crystal  space group  theory  compression modulus [GPa]
GaAl6As6P  R3m  MACE-MPA-0 (machine-learned potential)  84